| compound | symmetry | case | theory | remark | vertical emission energy if radiative (hole capture at charge +1) [eV] |
|---|---|---|---|---|---|
| monoclinic HfO₂ | #14 | F_O–Hᵢ center, on the O site with 3 Hf neighbours at a mean 2.08 Å, net spin 0 μB at charge +2 and 1 μB at charge +1 | r²SCAN | one charge is never the lowest (negative U); the pair isn't bound at some charges; the host also self-traps holes; such energies were too low in their lab check | 3.71 |